Task: estimate the TPSSh result for Cd substituting for Na in NaNbO3 (R3c) (1 in 8).
Answer: theoretical largest gap near EF 2.733 eV, theoretical ε(lowest unoccupied) − ε(highest occupied) 0.000 eV, total spin moment per cell 1 μ_B and largest single-site spin moment (m_max) 0.181 μ_B
In experiments on undoped NaNbO3 (Pbcm), the band gap is 3.28 eV (approximate).

Task: estimate the SevenNet-0 (machine-learned potential) result for tetragonal N₅Nb₃Ti₂ (I4/mmm).
Answer: G_VRH 106.9 GPa, E_VRH 284.6 GPa, elastic tensor component C11 406.2 GPa, elastic tensor component C12 280.6 GPa, elastic tensor component C13 156.5 GPa and elastic tensor component C33 530.4 GPa

Task: estimate the GGA-PBEsol result for the (001) surface of Ta2WO6 (P42/mnm) (8.5 Å film).
Answer: workfunction 3.31 eV

Q: What does GGA-PBEsol give for the (010) facet of monoclinic PtSc₂Sn (P2₁/m) (film 6.6 angstroms in thickness)?
A: The γ_surf is 1.44 J m-2.

Q: What does HSE give for the (110) facet of tetragonal CuMo (P4/mmm) (film 3.6 angstroms in thickness) (remark: doubtful: it includes the strain energy of another functional's geometry)?
A: The γ_surf is 1.89 J m-2.

Q: What does r²SCAN give for Cl at the O position (site 2 of 4) in rhombohedral IKO₃ (R3) (1 in every 24 substituted)?
A: The theoretical ε(lowest unoccupied) − ε(highest occupied) is 0.000 eV.

Q: What does HSE give for the (100) facet of orthorhombic As₂CdSr₂ (Cmc2₁) (film 6.6 angstroms in thickness)?
A: The γ_surf is 0.89 J m-2.

Task: estimate the r²SCAN result for In at the Ge position (site 2 of 2) in rhombohedral C₅Ge₂Si₅Sn₂ (R3m) (1 in every 6 substituted).
Answer: lattice parameter along the a axis 3.413 Å, cell length c 61.55 Å, mean dopant–neighbour distance over the 4 closest atoms 2.444 Å and per-atom volume change ΔV/V0 0.815 %

Task: estimate the r²SCAN result for a sheet of Se₂Sn.
Answer: conduction band minimum below the vacuum level 5.24 eV

Task: estimate the LDA (VWN) result for PuH3 (P63/mmc) (remark: not the ground state).
Answer: D(E) averaged from about 0.4 eV below to about 0.4 eV above EF 1.431 states/eV per atom, spin polarization near EF 96.46 % and largest single-site spin moment (m_max) 4.636 μ_B

Task: estimate the WC result for the (110) facet of orthorhombic In₄PtSr (Cmcm) (film 8.8 angstroms in thickness) (remark: doubtful).
Answer: D(E) averaged from about 0.2 eV below to about 0.2 eV above EF 0.553 states/eV per atom

Q: What does HSE give for a neutral Ne interstitial in Ag2ZnSnS2Te2 (Fmm2) (32-atom cell)?
A: The theoretical largest gap near EF is 0.212 eV and the theoretical ε(lowest unoccupied) − ε(highest occupied) is 0.212 eV.

Task: estimate the rev-vdW-DF2 result for a sheet of ZrTi2Se6 (C2/m) (1 layer).
Answer: workfunction 5.50 eV

Task: estimate the optB86b-vdW result for chalcopyrite GeMgP₂.
Answer: theoretical largest gap near EF 1.449 eV and theoretical ε(lowest unoccupied) − ε(highest occupied) 1.449 eV
In the lab, GeMgP2 (sphalerite, F-43m) shows a band gap of 2.0 eV.

Q: What does r²SCAN give for Rh at the Pt position in rhombohedral O₆PtSr₃Zn (R3̄c) (1 in every 4 substituted) (remark: doubtful)?
A: The ΔE_sub is -0.11 eV.

Task: estimate the r²SCAN result for W substituting for Al (6-fold site) in δ-Pd2Al3 (P-3m1) (1 in 18).
Answer: D(E) averaged from about 0.4 eV below to about 0.4 eV above EF 0.349 states/eV per atom

Q: What does LAK give for trigonal Mg₂O₄Si (P3̄m1)?
A: The theoretical largest gap near EF is 5.759 eV and the theoretical ε(lowest unoccupied) − ε(highest occupied) is 5.759 eV.
Experiment gives Mg2O4Si (forsterite, Pnma) an optical gap of 7.5 eV (single crystal, onset of absorption, possibly excitonic, band gap may be higher, optical transmission).

Q: What does GGA-PBEsol give for Nb at the Mo position (site 1 of 3) in monoclinic Al₁₂Mo₃Ti (Cm) (1 in every 6 substituted)?
A: The ΔE_sub is -0.11 eV.

Task: estimate the PET-OMAD-S (machine-learned potential) result for the (100) facet of tetragonal BRh₃Sn (I4/mcm) (film 5.7 angstroms in thickness).
Answer: γ_surf 1.83 J m-2

Q: What does HISS give for monoclinic Al₇La₄NiPd₆Pt₂ (C2) (small pair separation) (remark: doubtful: it includes the strain energy of another functional's geometry)?
A: The defect pairing energy (negative when pairing is favourable) is -0.095 eV.

Task: estimate the r²SCAN result for the (010) facet of orthorhombic ordered In₀.₅Ga₀.₅As (Amm2) (film 8.2 angstroms in thickness) (remark: doubtful: it includes the strain energy of another functional's geometry).
Answer: γ_surf 0.35 J m-2

Task: estimate the DFT-LDA result for Hg substituting for In in ZnIn2 (Fm-3m) (1 in 16) (remark: doubtful: it includes the strain energy of another functional's geometry).
Answer: ΔE_sub -0.07 eV

Task: estimate the r²SCAN result for the (101̄0) facet of hexagonal Ca₃Ga₃Ge₂Mn (P6̄2m) (film 12.0 angstroms in thickness).
Answer: workfunction 2.89 eV

Task: estimate the r²SCAN result for YSc2Rh3 (P4/mmm).
Answer: D(E) averaged from about 0.4 eV below to about 0.4 eV above EF 0.411 states/eV per atom